Computed values

A (010)-cut slab of SiS2 (silicon disulfide) (~12 Å thick, outermost S replaced by Te) was studied in DFT (PBEsol), where its electron affinity equals 3.9 eV. A Pd atom occupying a Cu lattice site (Pd_{Cu}) in tetragonal CuRu2Ti3 (P4/mmm) (1-in-4 replacement) was studied in r2SCAN+rVV10, where its substitution energy equals -0.9 eV.